Calculations on the reaction CH3* + H* → CH4(g) (recombinative desorption) at two bonded surface atoms (Al-CH3 and As-H) on otherwise bare GaAs(110) (cell cross-section 1.35 nm² parallel to the surface) with transition-state theory on HSE06-D3(BJ)//r²SCAN+rVV10 (remark: r2SCAN+rVV10 missed its lab check on barriers; a higher saddle may lie on the way) yield a log k (base 10, s⁻¹), 400 °C of 2.0, a log k (base 10, s⁻¹), 550 °C of 4.0 and a log k (base 10, s⁻¹), 700 °C of 5.4. Calculations on a Si dangling bond (backed by two Si and one O) with added F near the interface of HfO2/SiO2 on Si(001) (model 2) (in the silicon, 0.6 Å away from interface 1 with SiO2, top (001) face) with HSE06 (remark: one site in one model; the site was built around H, so may be tight; a lower structure may be missing; not checked against measurements) yield an energy released on binding a free F atom, with the defect in charge state 0 both before and after of 6.23 eV, a BE relative to gas-phase atomic F (EF − EV = 0 in Si, positive = favorable binding) of 5.98 eV, a fluorine binding energy referenced to the free atom for a Fermi level in the middle of the silicon band gap (positive when bound) of 6.23 eV and an Eb vs. free F atom (EF = EC of Si, positive if bound) of 6.20 eV. Calculations on an O atom (bonded to 2 Ga and 1 Zn; 3.48 Å from the defect) at interstitial H (charge -1; as H on metal; nearest metals Ga at 1.6 Å, Ga at 1.6 Å, Ga at 2.9 Å, Ga at 3.0 Å and Ga at 3.3 Å) in non-crystalline Ga-Zn oxide of metal composition Ga:Zn = 5:1 with r2SCAN (remark: such values missed their lab check; a learned potential made the glass; usually not the lowest form at this charge) yield a ¹⁷O NMR quadrupolar coupling parameter C_Q of 6.15 MHz and an asymmetry parameter η of the electric field gradient tensor of 0.47. Calculations on an O atom (bonded to 4 In; 2.96 Å from the defect) at interstitial H (charge +1; as a hydroxyl; nearest metals Zn at 2.5 Å, In at 2.8 Å, In at 2.9 Å, In at 3.0 Å and In at 3.0 Å) in amorphous phase of In-Ga-Zn-O with 10:1:1 cation stoichiometry with HSE06 on r²SCAN geometries (remark: such values missed their lab check; a learned potential made the glass; the structure isn't a minimum in HSE06; includes a lasting rearrangement of the glass) yield a ¹⁷O NMR quadrupolar coupling parameter C_Q of -2.66 MHz. With HSE06, we obtain for Mg on Hf's site next to Ta on Hf's site in monoclinic HfO2 (P21/c) (charge 0, spin 1/2, about C1 symmetry, nucleus: O with 1 Mg at 2.16 Å and 2 Hf at 2.17 to 2.23 Å, with the most spin) (remark: this charge is never the stable one) an a_iso(¹⁷O) of -44.9 MHz, a ¹⁷O anisotropic HFCC A_aniso (A∥ = A_iso + 2A_aniso) of -128 MHz, a nuclear quadrupole coupling constant of ¹⁷O of -15.2 MHz, a ηQ of 0.08, a site spin magnetisation (Voronoi-cell integration) of 0.876 electrons and an integrated s spin density inside the atomic PAW sphere of 0.012 electrons. Calculations on an N atom (bonded to 3 Ga at 1.83 to 1.84 Å; 2.1 Å from the defect's centre; 4.2 Å into the GaN from the interface at the Ga face (0001) of GaN) at a Ga vacancy (charge -3; 3.4 Å into the GaN from the interface at the Ga face (0001) of GaN) in a stack of Al2O3 layer on the (0001) surface of GaN with HSE06 (remark: one small model of the interface; the glass has partly ordered; includes a wider rearrangement of the stack) yield a net charge on N from ground-state IAO population analysis of -0.91 e. Calculations on the aqueous oxidation of the Ge-H bond of GeH(GeH3)2-H (a cluster model of germanium) by Cl2 (3 further explicit waters, etchant at 1 mol/L, one-step oxidation) with LC-ωPBE-D3(BJ)/SMD//B3LYP-D4 (remark: this method missed its lab check; rough, as its top isn't a saddle; ωB97M-V's barriers for Ge and SiGe are far above those from measured etch rates) yield a Gibbs free energy barrier at 25 °C (largest rise from the reactants or any preceding minimum) of 18.4 kJ/mol and a common logarithm of the transition-state theory (TST) rate per bond per second in 1 molar etchant at 25 °C of 9.6. Calculations on an O atom (neighbours Ga at 1.86 Å (which has 3 O), Zn at 1.94 Å (4 O), In at 2.05 Å (6 O); 3.19 Å from the defect) at an O vacancy holding one H (charge -1; as H on metal; the missing O was bonded to 1 Ga and 2 Zn; nearest metals Zn at 1.4 Å, Ga at 1.8 Å, Zn at 2.0 Å, Zn at 3.4 Å and In at 3.6 Å) in amorphous In-Ga-Zn oxide (In:Ga:Zn = 1:1:4) with LAK on r²SCAN geometries (remark: such values missed their lab check; a learned potential made the glass; it may ionize in a larger cell; metals trap two of the electrons, and in HSE06 such forms are almost never as stable as charge +1) yield a ¹⁷O NMR quadrupolar coupling parameter C_Q of 4.62 MHz and an asymmetry parameter η of the electric field gradient tensor of 0.85. With LAK on r²SCAN geometries, we obtain for InP:Hf (F-43m, N_Hf = 6.1×10²⁰ cm⁻³, 3.12% of In sites) (ordered neutral dopants, r2SCAN+rVV10 lattice parameters of the pristine host, spin-orbit coupling neglected) (remark: not checked against measurements; dopant states pin the Fermi level, so the carrier count is an estimate) a mean position of the minority-spin Hf d resonance in the conduction band with respect to the valence band top of 2.54 eV, an onset of the minority-spin Hf d-derived conduction-band states above the VBM of 2.36 eV, an upper edge of the minority-spin Hf d resonance in the conduction band relative to the VBM of 2.87 eV, an electron occupancy of the spin-down (minority) Hf d level in the conduction band of 0.0 % and a fraction of the minority-spin Hf d conduction-band state localized on Hf of 39 %. With LAK on r²SCAN geometries, we obtain for an O atom (neighbours Ga at 1.88 Å (which has 3 O), Zn at 1.93 Å (4 O), Zn at 2.00 Å (5 O), Zn at 2.09 Å (4 O); 2.92 Å from the defect) at an O vacancy holding one H (charge 0; as H on metal; the missing O was bonded to 1 Ga and 2 Zn; nearest metals Zn at 1.7 Å, Ga at 1.9 Å, Zn at 2.3 Å, Zn at 3.2 Å and Zn at 3.4 Å) in non-crystalline Ga-Zn oxide of metal composition Ga:Zn = 1:2 (remark: not checked against measurements; a learned potential made the glass; it may ionize in a larger cell; this form is never the stable one in HSE06) a ¹⁷O a_iso of -65.9 MHz, a ¹⁷O hyperfine principal value (smallest in magnitude) of -56.7 MHz, a ¹⁷O hyperfine principal value (intermediate in magnitude) of -57.1 MHz and a largest-magnitude ¹⁷O A-tensor principal component of -83.8 MHz. Calculations on Cl substituting for Al at the metastable form of the coincidence interface of Al-terminated θ-CuAl2(001) with N-terminated WC-type TaN(0001) (one solute atom per 1.08 nm², matched at 3:15 surface cells, rotated by 15°, TaN strained by 0.1% and -3.7%) with PBEsol (remark: the same calculation in r2SCAN missed its lab check; an idealized interface, with no sites tried inside the TaN; the clean interface may be only metastable; may depend strongly on the coverage; a lower structure may exist; the fracture surfaces are metastable; a lower, rearranged form isn't counted; the conductor would break within itself first) yield a solute-induced change in the work of separation per solute atom in the Rice-Wang model, solute on the CuAl2 side after fracture (negative = embrittling) of -2.57 eV. With r²SCAN on HSE06 geometries, we obtain for Mn on Al's site in wurtzite AlN (P63mc) (charge +1, spin 3/2, about Cs symmetry, nucleus: Al with 4 N at 1.87 to 1.95 Å, 3.08 Å from the atom with the most spin) an e²qQ/h of ²⁷Al of 7.22 MHz and a site spin magnetisation (Voronoi-cell integration) of 0.005 electrons. Calculations on an O atom (bonded to 3 Ga; 3.34 Å from the defect) at interstitial H (charge -1; as a hydroxyl; nearest metals Ga at 2.6 Å, Ga at 2.7 Å, In at 2.9 Å, Ga at 3.0 Å and Ga at 3.4 Å) in a-InGaZnO4 with r2SCAN (remark: such values missed their lab check; a learned potential made the glass; metals trap two of the electrons, and in HSE06 such forms are almost never as stable as charge +1; includes a lasting rearrangement of the glass) yield a ¹⁷O NMR quadrupolar coupling parameter C_Q of 5.46 MHz and an asymmetry parameter η of the electric field gradient tensor of 0.27. With PBEsol on rescaled r²SCAN geometries, we obtain for an unsupported 0.89-nm-thick nanosheet with (0001) faces, made of Re (P63/mmc, #194) (4-layer slab) (remark: not checked against measurements) an energy ΔE above the bulk crystalline phase (T = 0 K) of 0.591 eV atom⁻¹ and an excess energy per unit nominal surface area at 0 K of 2.89 J/m2. Calculations on the gas-phase ion-pair formation e⁻ + Co(CO)2(NO)(NMe3) → Co(CO)(NO)(NMe3)⁻ + CO⁺ + e⁻ with PBE0-D3(BJ)//ωB97X-D3(BJ) (remark: not checked against measurements) yield a thermodynamic energy threshold E_thr at 0 K of 14.86 eV. With HSE06, we obtain for an O vacancy near the interface of amorphous HfO2 on amorphous Al2O3 (0.9 Å into the amorphous Al2O3 from interface 1, at a site bonded to 2 Al + 1 Hf) (remark: one site in one model; a lower structure may be missing; this method missed its lab check) a (+2/0) charge transition level above the VBM of amorphous HfO2 of 3.66 eV, a conduction band minimum of amorphous HfO2 minus the (+2/0) charge transition level of 1.89 eV, a (+2/0) charge transition level above the VBM of amorphous Al2O3 of 3.78 eV and a conduction band minimum of amorphous Al2O3 minus the (+2/0) charge transition level of 1.66 eV.